Task: estimate the DFT-r2SCAN result for Al1 Ca2 Zn2 (space group Immm).
Answer: Ca 3d partial density of states at the Fermi level per eV per Ca atom 0.46, Zn 3d partial density of states at the Fermi level per eV per Zn atom 0.007 and Al 3p partial density of states at the Fermi level per eV per Al atom 0.40

Task: estimate the DFT-r2SCAN result for Al1 La9 Sn2 (space group P4/mmm).
Answer: La 5d partial density of states at the Fermi level per eV per La atom 1.30, La 4f partial density of states at the Fermi level per eV per La atom 0.14, Al 3p partial density of states at the Fermi level per eV per Al atom 0.40, Sn 5s partial density of states at the Fermi level per eV per Sn atom 0.012 and Sn 5p partial density of states at the Fermi level per eV per Sn atom 0.27

Q: What does DFT-r2SCAN give for Ag9 La1 Zn3 (space group C2/m)?
A: The La 5d partial density of states at the Fermi level per eV per La atom is 1.30, the La 4f partial density of states at the Fermi level per eV per La atom is 0.11, the Ag 4d partial density of states at the Fermi level per eV per Ag atom is 0.047 and the Zn 3d partial density of states at the Fermi level per eV per Zn atom is 0.007.

Q: What does r2SCAN+rVV10 give for Ce1 Se6 Tl2 U2 (space group C2/m)?
A: The Se 4p partial density of states at the Fermi level per eV per Se atom is 0.020.

Task: estimate the DFT-r2SCAN result for Al1 Sc1 Zn2 (space group Cmcm).
Answer: Sc 3d partial density of states at the Fermi level per eV per Sc atom 0.85, Zn 3d partial density of states at the Fermi level per eV per Zn atom 0.013 and Al 3p partial density of states at the Fermi level per eV per Al atom 0.30

Task: estimate the DFT-r2SCAN result for Ga5 Ni1 U1 (space group P4/mmm).
Answer: U 6d partial density of states at the Fermi level per eV per U atom 0.39, U 5f partial density of states at the Fermi level per eV per U atom 1.33, Ni 3d partial density of states at the Fermi level per eV per Ni atom 0.41, Ga 4s partial density of states at the Fermi level per eV per Ga atom 0.031 and Ga 4p partial density of states at the Fermi level per eV per Ga atom 0.19

Task: estimate the DFT-r2SCAN result for Ba1 Cu1 In1 Sn2 (space group Imm2).
Answer: Ba 5d partial density of states at the Fermi level per eV per Ba atom 0.23, Cu 3d partial density of states at the Fermi level per eV per Cu atom 0.062, In 5s partial density of states at the Fermi level per eV per In atom 0.053, In 5p partial density of states at the Fermi level per eV per In atom 0.29, Sn 5s partial density of states at the Fermi level per eV per Sn atom 0.046 and Sn 5p partial density of states at the Fermi level per eV per Sn atom 0.30

Q: What does DFT-r2SCAN give for MnPd4 (space group I4/m)?
A: The Mn 3d partial density of states at the Fermi level per eV per Mn atom is 0.15 and the Pd 4d partial density of states at the Fermi level per eV per Pd atom is 1.09.

Task: estimate the DFT-r2SCAN result for Al1 Fe1 Sc4 (space group C2/c).
Answer: Sc 3d partial density of states at the Fermi level per eV per Sc atom 0.86, Fe 3d partial density of states at the Fermi level per eV per Fe atom 0.58 and Al 3p partial density of states at the Fermi level per eV per Al atom 0.50

Q: What does DFT-r2SCAN give for ordered Pt$_{3}$In$_{0.75}$Al$_{0.25}$ (space group P4/mmm)?
A: The Pt 5d partial density of states at the Fermi level per eV per Pt atom is 0.86, the In 5s partial density of states at the Fermi level per eV per In atom is 0.16, the In 5p partial density of states at the Fermi level per eV per In atom is 0.10 and the Al 3p partial density of states at the Fermi level per eV per Al atom is 0.11.

Task: estimate the r2SCAN+rVV10 result for Bi3 Sb1 Te2 Y6 (space group C2/m).
Answer: Te 5p partial density of states at the Fermi level per eV per Te atom 0.061

Q: What does DFT-r2SCAN give for Au1 Ga2 Pd1 (space group C2/m)?
A: The Pd 4d partial density of states at the Fermi level per eV per Pd atom is 0.24, the Au 5d partial density of states at the Fermi level per eV per Au atom is 0.12, the Ga 4s partial density of states at the Fermi level per eV per Ga atom is 0.082 and the Ga 4p partial density of states at the Fermi level per eV per Ga atom is 0.42.

Q: What does r2SCAN+rVV10 give for Al1 Ba2 Se5 Sn1 (space group Cmc2$_{1}$)?
A: The Ba 5d partial density of states at the Fermi level per eV per Ba atom is 0.14, the Al 3p partial density of states at the Fermi level per eV per Al atom is 0.062, the Sn 5s partial density of states at the Fermi level per eV per Sn atom is 1.15, the Sn 5p partial density of states at the Fermi level per eV per Sn atom is 0.14 and the Se 4p partial density of states at the Fermi level per eV per Se atom is 0.42.

Task: estimate the DFT-r2SCAN result for Mg4Rh3Pt (space group I4/mmm).
Answer: Rh 4d partial density of states at the Fermi level per eV per Rh atom 0.60 and Pt 5d partial density of states at the Fermi level per eV per Pt atom 0.23

Q: What does DFT-r2SCAN give for Co8 Mg3 Zr1 (space group R3m)?
A: The Zr 4d partial density of states at the Fermi level per eV per Zr atom is 0.66 and the Co 3d partial density of states at the Fermi level per eV per Co atom is 1.04.

Q: What does DFT-r2SCAN give for Ag6 F12 Tc1 (space group R$\bar{3}$)?
A: The Ag 4d partial density of states at the Fermi level per eV per Ag atom is 0.80, the Tc 4d partial density of states at the Fermi level per eV per Tc atom is 0.29 and the F 2p partial density of states at the Fermi level per eV per F atom is 0.18.

Task: estimate the DFT-r2SCAN result for Al4 Rh1 Y1 (space group Cmcm).
Answer: Y 4d partial density of states at the Fermi level per eV per Y atom 0.42, Rh 4d partial density of states at the Fermi level per eV per Rh atom 0.23 and Al 3p partial density of states at the Fermi level per eV per Al atom 0.19

Q: What does r2SCAN+rVV10 give for In2 Se3 Tl2 (space group C2/m)?
A: The Tl 6s partial density of states at the Fermi level per eV per Tl atom is 0.001, the Tl 6p partial density of states at the Fermi level per eV per Tl atom is 0.013, the In 5s partial density of states at the Fermi level per eV per In atom is 0.001, the In 5p partial density of states at the Fermi level per eV per In atom is 0.006 and the Se 4p partial density of states at the Fermi level per eV per Se atom is 0.003.

Q: What does DFT-r2SCAN give for Mn1 Ru5 Ti6 (space group Immm)?
A: The Ti 3d partial density of states at the Fermi level per eV per Ti atom is 0.21, the Mn 3d partial density of states at the Fermi level per eV per Mn atom is 0.21 and the Ru 4d partial density of states at the Fermi level per eV per Ru atom is 0.10.

Q: What does DFT-r2SCAN give for Ba5 In1 Zn5 (space group P$\bar{6}$m2)?
A: The Ba 5d partial density of states at the Fermi level per eV per Ba atom is 0.72, the Zn 3d partial density of states at the Fermi level per eV per Zn atom is 0.007, the In 5s partial density of states at the Fermi level per eV per In atom is 0.012 and the In 5p partial density of states at the Fermi level per eV per In atom is 1.28.

Q: What does DFT-r2SCAN give for Sc2TaRh9 (space group P4/mmm)?
A: The Sc 3d partial density of states at the Fermi level per eV per Sc atom is 0.50, the Ta 5d partial density of states at the Fermi level per eV per Ta atom is 0.49 and the Rh 4d partial density of states at the Fermi level per eV per Rh atom is 0.75.

Q: What does DFT-r2SCAN give for Nb4VW5 (space group P4/mmm)?
A: The Nb 4d partial density of states at the Fermi level per eV per Nb atom is 0.44, the V 3d partial density of states at the Fermi level per eV per V atom is 0.85 and the W 5d partial density of states at the Fermi level per eV per W atom is 0.57.

Q: What does DFT-r2SCAN give for In1 La1 Mg2 (space group P4/mmm)?
A: The La 5d partial density of states at the Fermi level per eV per La atom is 1.16, the La 4f partial density of states at the Fermi level per eV per La atom is 0.068, the In 5s partial density of states at the Fermi level per eV per In atom is 0.008 and the In 5p partial density of states at the Fermi level per eV per In atom is 0.60.

Task: estimate the DFT-r2SCAN result for Au1 Bi1 Mg4 (space group P4/mmm).
Answer: Au 5d partial density of states at the Fermi level per eV per Au atom 0.020, Bi 6s partial density of states at the Fermi level per eV per Bi atom 0.021 and Bi 6p partial density of states at the Fermi level per eV per Bi atom 0.41

Task: estimate the r2SCAN+U result for Ag3 F8 Mn1 (space group R$\bar{3}$).
Answer: Ag 4d partial density of states at the Fermi level per eV per Ag atom 1.03, Mn 3d partial density of states at the Fermi level per eV per Mn atom 0.21 and F 2p partial density of states at the Fermi level per eV per F atom 0.16

Q: What does DFT-r2SCAN give for In3 Pt12 Zn1 (space group P4/mmm)?
A: The Pt 5d partial density of states at the Fermi level per eV per Pt atom is 0.91, the Zn 3d partial density of states at the Fermi level per eV per Zn atom is 0.014, the In 5s partial density of states at the Fermi level per eV per In atom is 0.16 and the In 5p partial density of states at the Fermi level per eV per In atom is 0.11.

Q: What does DFT-r2SCAN give for Mg1 Rh2 Sn1 (space group P4/mmm)?
A: The Rh 4d partial density of states at the Fermi level per eV per Rh atom is 0.33, the Sn 5s partial density of states at the Fermi level per eV per Sn atom is 0.042 and the Sn 5p partial density of states at the Fermi level per eV per Sn atom is 0.20.

Q: What does DFT-r2SCAN give for Zn6InGa8 (space group R-3)?
A: The Zn 3d partial density of states at the Fermi level per eV per Zn atom is 0.008, the In 5s partial density of states at the Fermi level per eV per In atom is 0.12, the In 5p partial density of states at the Fermi level per eV per In atom is 0.32, the Ga 4s partial density of states at the Fermi level per eV per Ga atom is 0.10 and the Ga 4p partial density of states at the Fermi level per eV per Ga atom is 0.28.

Task: estimate the DFT-r2SCAN result for Bi1 Pd2 Te1 (space group Pbcm).
Answer: Pd 4d partial density of states at the Fermi level per eV per Pd atom 0.28, Bi 6s partial density of states at the Fermi level per eV per Bi atom 0.057, Bi 6p partial density of states at the Fermi level per eV per Bi atom 0.45, Te 5s partial density of states at the Fermi level per eV per Te atom 0.037 and Te 5p partial density of states at the Fermi level per eV per Te atom 0.55

Task: estimate the DFT-r2SCAN result for Ba4 Ir2 O9 (space group P$\bar{3}$m1).
Answer: Ba 5d partial density of states at the Fermi level per eV per Ba atom 0.032, Ir 5d partial density of states at the Fermi level per eV per Ir atom 0.65 and O 2p partial density of states at the Fermi level per eV per O atom 0.12

Q: What does DFT-r2SCAN give for Au1 Pt1 Sc1 Y1 (space group P4mm)?
A: The Y 4d partial density of states at the Fermi level per eV per Y atom is 0.76, the Sc 3d partial density of states at the Fermi level per eV per Sc atom is 0.72, the Pt 5d partial density of states at the Fermi level per eV per Pt atom is 0.25 and the Au 5d partial density of states at the Fermi level per eV per Au atom is 0.099.

Task: estimate the DFT-r2SCAN result for Ca2 Rh2 Sn1 (space group Immm).
Answer: Ca 3d partial density of states at the Fermi level per eV per Ca atom 0.27, Rh 4d partial density of states at the Fermi level per eV per Rh atom 0.68, Sn 5s partial density of states at the Fermi level per eV per Sn atom 0.058 and Sn 5p partial density of states at the Fermi level per eV per Sn atom 0.76